Computed values

formula  system  theory  remark  result
the gas-phase silylation MoCl4 + SiH4 → Mo(SiH3)Cl3 + HCl  -  PBE0-D3(BJ)//ωB97X-D3(BJ)  not checked against measurements  ΔH‡ (298 K, triplet path, vs. separated reactants) 112.5 kJ/mol
gas-phase reaction TaO(NMe2)3 → Ta(O)H(NMe2)2 + MeN=CH2  -  ωB97M(2)//PBE0-D3(BJ)  not checked against measurements  one-step activation enthalpy at 298 K 193.7 kJ/mol
metathesis reaction TiI₄ + SiH(CH₃)₃ → TiHI₃ + SiI(CH₃)₃ in the gas phase  -  ωB97M-V//ωB97X-D3(BJ)  not checked against measurements  activation enthalpy ΔH‡ at 298 K for the singlet pathway from isolated reactants 85.5 kJ/mol
gas-phase reaction WF6 + Si(OCH3)(OSiH3)3 → W(OSi(OSiH3)3)F5 + CH3F  second reactant: a molecular model of a methoxy group; surface modeled: silica  PW6B95-D3(BJ)//ωB97X-D3(BJ)  not checked against measurements  activation enthalpy ΔH‡ at 298 K for the singlet pathway from isolated reactants 206.6 kJ/mol
gas-phase reaction MoOCl4 + HOSiH2OSiH2OH → MoO(OSiH2OSiH2OH)Cl3 + HCl  path: proton relay through the neighboring OH; second reactant: a molecular model of a pair of neighbouring silanols; surface modeled: silica  ωB97M-V//ωB97X-D3(BJ)  not checked against measurements; the direct proton transfer may be lower  activation enthalpy ΔH‡ at 298 K for the singlet pathway from isolated reactants -2.5 kJ/mol
gas-phase reaction MoCl5 + Si(OH)(OSiH3)3 → Mo(OSi(OSiH3)3)Cl4 + HCl  second reactant: a molecular model of a lone silanol; surface modeled: silica  ωB97M-V//ωB97X-D3(BJ)  not checked against measurements  activation enthalpy at 298 K relative to the separated reactants on the doublet surface -5.2 kJ/mol
gas-phase reaction Ge(NEt2)4 + H2S → Ge(NEt2)3(SH) + HNEt2  -  ωB97M(2)//PBE0-D3(BJ)  not checked against measurements; a lower saddle may have been missed; the barrier from the reactants' complex may be much higher  single-step enthalpy barrier at 298 K from separated reactants 103.5 kJ/mol
the gas-phase reaction Mo(CH2CHCH2)4 → Mo(CH2CHCH2)2 + CH2CHCH2CH2CHCH2  -  ωB97M-V//PBE0-D3(BJ)  this method missed its lab check on main-group barriers; the saddle lies below the separated products; the products need a change of spin  ΔH‡(298 K), single step 135.3 kJ/mol
the gas-phase reaction WF6 + cyclo[CH2SiH2CH2SiH2] → W(CH2SiH2CH2SiH2F)F5  second reactant: a molecular model of a carbosilane ring of two Si; surface modeled: a low-k organosilicate  ωB97M-V//ωB97X-D3(BJ)  not checked against measurements  activation enthalpy ΔH‡ at 298 K for the singlet pathway from isolated reactants 143.5 kJ/mol
gas-phase reaction MoO₂Br₂ + HCl → MoO₂BrCl + HBr  -  ωB97M-V//ωB97X-D3(BJ)  this method missed its lab check on activation energies  activation enthalpy ΔH‡ at 298 K for the singlet pathway from isolated reactants 57.3 kJ/mol
the gas-phase reaction GaMe2(OMe) → GaHMe2 + HCHO  -  ωB97M-V//PBE0-D3(BJ)  not checked against measurements; the saddle lies below the separated products  one-step activation enthalpy at 298 K 147.2 kJ/mol; one-step activation free energy at 298 K and 1 bar 150 kJ/mol; one-step activation free energy at 500 K and 1 bar 152 kJ/mol; one-step activation free energy at 700 K and 1 bar 153 kJ/mol
gas-phase reaction SnF4 + NH3 → SnF3(NH2) + HF  -  ωB97M-V//PBE0-D3(BJ)  not checked against measurements; the saddle lies below the separated products; the reactants first form a complex; the barrier from the reactants' complex may be much higher  single-step enthalpy barrier at 298 K from separated reactants -6.5 kJ/mol; activation Gibbs energy ΔG‡ at 298 K and 1 bar for a single step, with separated reactants as the zero of energy 35 kJ/mol; activation Gibbs energy ΔG‡ at 500 K and 1 bar for a single step, with separated reactants as the zero of energy 64 kJ/mol; activation Gibbs energy ΔG‡ at 700 K and 1 bar for a single step, with separated reactants as the zero of energy 93 kJ/mol
gas-phase reaction SiH4 + H2O → SiH3(OH) + H2  -  ωB97M-V//PBE0-D3(BJ)  not checked against measurements; the barrier from the reactants' complex may be much higher  single-step enthalpy barrier at 298 K from separated reactants 153.6 kJ/mol; activation Gibbs energy ΔG‡ at 298 K and 1 bar for a single step, with separated reactants as the zero of energy 189 kJ/mol; activation Gibbs energy ΔG‡ at 500 K and 1 bar for a single step, with separated reactants as the zero of energy 213 kJ/mol; activation Gibbs energy ΔG‡ at 700 K and 1 bar for a single step, with separated reactants as the zero of energy 237 kJ/mol
the gas-phase silylation SiH(N(CH3)2)3 + SiH4 → CH3N(CH3)SiH(SiH3)N(CH3)CH3 + HN(CH3)2  -  PBE0-D3(BJ)//ωB97X-D3(BJ)  not checked against measurements  activation enthalpy ΔH‡ at 298 K for the singlet pathway from isolated reactants 162.7 kJ/mol
gas-phase reaction GaMe2(NEt2) → GaMe2(NHEt) + C2H4  -  ωB97M-V//PBE0-D3(BJ)  not checked against measurements  one-step activation enthalpy at 298 K 280.8 kJ/mol; one-step activation free energy at 298 K and 1 bar 281 kJ/mol; one-step activation free energy at 500 K and 1 bar 280 kJ/mol; one-step activation free energy at 700 K and 1 bar 279 kJ/mol
gas-phase reaction Si(NMe2)3(OtBu) → Si(NMe2)3(OH) + Me2C=CH2  -  CCSD(T)//PBE0-D3(BJ)  not checked against measurements  one-step activation enthalpy at 298 K 246.3 kJ/mol
the gas-phase reaction Hf(CH3O)(MeCp)2(CH3) → Hf(HCHO)(MeCp)2 + CH4  -  r2SCAN-D4//PBE0-D3(BJ)  the same calculation in ωB97M-V missed its lab check on main-group barriers  ΔH‡(298 K), single step 140.7 kJ/mol
metathesis reaction BCl₃ + SiH₃N(CH₃)₂ → BCl₂N(CH₃)₂ + SiH₃Cl in the gas phase  -  r2SCAN-D4//ωB97X-D3(BJ)  not checked against measurements  activation enthalpy ΔH‡ at 298 K for the singlet pathway from isolated reactants -25.2 kJ/mol
gas-phase reaction MoCpEt(CO)3 + NH3 → MoEt(NH2)(CO)3 + CpH  -  CCSD(T)//PBE0-D3(BJ)  not checked against measurements; the saddle lies below the separated products; the barrier from the reactants' complex may be much higher  single-step enthalpy barrier at 298 K from separated reactants 195.1 kJ/mol
gas-phase reaction WCl5 + Si(OH)2(OSiH3)2 → W(OSi(OH)(OSiH3)2)Cl4 + HCl  second reactant: a molecular model of a geminal silanol; surface modeled: silica  r2SCAN-D4//ωB97X-D3(BJ)  not checked against measurements; strong spin-orbit coupling is left out  activation enthalpy at 298 K relative to the separated reactants on the doublet surface -24.8 kJ/mol
vapor-phase conversion of TaF₅ to Ta(CH₃CH(CH₃)O)F₄ by protonolysis with CH₃CH(CH₃)OH (byproduct HF)  -  PW6B95-D3(BJ)//ωB97X-D3(BJ)  the same calculation in ωB97M-V missed its lab check on activation energies; the saddle lies below the separated products  activation enthalpy ΔH‡ at 298 K for the singlet pathway from isolated reactants -14.8 kJ/mol
gas-phase reaction ZnH(NEtMe) → ZnH2 + MeN=CHMe  -  PBE0-D3(BJ)  not checked against measurements  one-step activation enthalpy at 298 K 160.9 kJ/mol; entropy change from reactants to transition state at 298 K and 1 bar, one step 1 J/(mol K)
gas-phase reaction Si(CH3)2(N(CH3)2)2 + Si(OH)2(OSiH3)2 → Si(CH3)2(N(CH3)2)(OSi(OH)(OSiH3)2) + HN(CH3)2  second reactant: a molecular model of a geminal silanol; surface modeled: silica  r2SCAN-D4//ωB97X-D3(BJ)  not checked against measurements; part of the path wasn't followed, so the barrier may be higher  activation enthalpy ΔH‡ at 298 K for the singlet pathway from isolated reactants 20.4 kJ/mol
gas-phase reaction cyclo[CH2CH2CH2CH2CH2CH2CHCH] → cyclo[CH2CH2CH2CH2CHCHCHCH] + H2  -  ωB97M-V//PBE0-D3(BJ)  this method missed its lab check on main-group barriers  ΔH‡(298 K), single step 277.6 kJ/mol
the gas-phase reaction MoOCl4 + C6H5OH → Mo(OC6H5)(OH)Cl4  second reactant: a molecular model of a phenolic hydroxyl; surface modeled: an oxidised carbon mask, or a resist  r2SCAN-D4//ωB97X-D3(BJ)  not checked against measurements  activation enthalpy ΔH‡ at 298 K for the singlet pathway from isolated reactants 70.4 kJ/mol
gas-phase oxidative addition Ru(cymene) + H2O → RuH(cymene)(OH)  cymene: p-cymene  r2SCAN-D4//ωB97X-D3(BJ) (ωB97X-V for some structures)  the same calculation in ωB97M-V missed its lab check on activation energies  ΔH‡ (298 K, triplet path, vs. separated reactants) -9.3 kJ/mol
gas-phase reaction MoOBr3 + SiH4 → Mo(O)HBr2 + SiH3Br  -  CCSD(T)//PBE0-D3(BJ)  not checked against measurements  single-step enthalpy barrier at 298 K from separated reactants 53.7 kJ/mol
gas-phase reaction HfF4 + H2O → HfF3(OH) + HF  -  CCSD(T)//PBE0-D3(BJ)  not checked against measurements; the saddle lies below the separated products; the barrier from the reactants' complex may be much higher  single-step enthalpy barrier at 298 K from separated reactants 3.1 kJ/mol
the gas-phase reaction PbEt4 → PbHEt3 + C2H4  -  CCSD(T)//ωB97M-V  not checked against measurements  one-step activation enthalpy at 298 K 271.2 kJ/mol
the gas-phase reaction Ru(EtCp)Et(CO)2 + SiH4 → Ru(EtCp)H(CO)2 + SiH3Et  -  ωB97M(2)//PBE0-D3(BJ)  not checked against measurements; oxidative addition wasn't searched  single-step enthalpy barrier at 298 K from separated reactants 310.3 kJ/mol
gas-phase reaction CoCl2(tmeda) + SiH4 → CoHCl(tmeda) + SiH3Cl  tmeda: tetramethylethylenediamine  ωB97M(2)//PBE0-D3(BJ)  not checked against measurements; oxidative addition wasn't searched  single-step enthalpy barrier at 298 K from separated reactants 113.6 kJ/mol
the gas-phase reaction Li(OiPr) → LiH + Me2CO  -  ωB97M(2)//ωB97M-V  not checked against measurements; the saddle lies below the separated products  one-step activation enthalpy at 298 K 118.8 kJ/mol